Computed values

compound & symmetry & case & theory & remark & result \\
\hline
a vacancy of In beside an adatom of H in free-standing monolayer InSe & - & - & HSE06 & such values missed their lab check & charge-state transition level (0/-) referenced to the VBM 2.31 eV; charge-state transition level (0/-) under the CBM -0.04 eV; CTL (0/-1) w.r.t. vacuum -4.13 eV; charge-state transition level (-/2-) referenced to the VBM 2.47 eV; charge-state transition level (-/2-) under the CBM -0.20 eV; CTL (-1/-2) w.r.t. vacuum -3.97 eV \\
Ir interstitial in amorphous SiBCN with an H content of 8% & - & lowest-energy site per supercell, averaged over supercells & DD-PBE0 on r2SCAN geometries & not checked against measurements; the glass is a bond-switching model; the guest binds to a flaw of the glass in some cells; an electronic state is unsure; a charge between them is left out, as it didn't stay on the guest & charge-state transition level (+/-) referenced to the VBM 2.01 eV \\
monoclinic ZrO2 & P21/c, monoclinic & Bi substitutional on Zr, spin magnetic moments of 1 and 0 μB in charge states 0 and -1, respectively & HSE06 & one charge is never the lowest (negative U) & charge-state transition level (0/-) referenced to the VBM 1.85 eV; charge-state transition level (0/-) under the CBM 3.44 eV \\
zinc-blende GaAs & F-43m & W on Ga's site, in its lowest form at each charge & DD-r2SCAN & the spin is unsure & charge-state transition level (0/-) referenced to the VBM 1.32 eV; pressure coefficient of ε(0/-1) − EV -2 meV/GPa; linear pressure coefficient of E_CBM − ε(0/-1) 116 meV/GPa \\
stibnite Sb2S3 & Pnma, orthorhombic & B in an interstitial position & r2SCAN+rVV10 with HSE06 band edges & a lower state may be missing & charge-state transition level (3+/+) referenced to the VBM 0.85 eV; charge-state transition level (3+/+) under the CBM 0.98 eV; charge-state transition level (+/-) referenced to the VBM 1.45 eV; charge-state transition level (+/-) under the CBM 0.37 eV \\
InAl3P4 & P-43m & Ce on In's site, an ordered alloy & G0W0 from r2SCAN + r2SCAN relaxation energies & less sure for a partly filled d or f shell; the host's gap may be too narrow; a doubtful quasiparticle; not converged with the cell's size; not checked against measurements & charge-state transition level (+/0) referenced to the VBM 0.73 eV \\
ordered Ga0.5Al0.5Sb & P-4m2, tetragonal & F in an interstitial position, ordered alloy & HSE06 & a charge may not be stable; a lower state may be missing; spin-orbit coupling matters here, and is left out; this method missed its lab check & charge-state transition level (+/-) referenced to the VBM 0.09 eV; charge-state transition level (+/-) under the CBM 1.00 eV \\
zinc-blende GaSb & F-43m & Pb on Ga's site & r2SCAN+rVV10 with HSE06 band edges & an unsure finite-size correction; spin-orbit coupling matters here, and is left out; this method missed its lab check & charge-state transition level (+/0) referenced to the VBM 0.81 eV; charge-state transition level (+/0) under the CBM 0.07 eV \\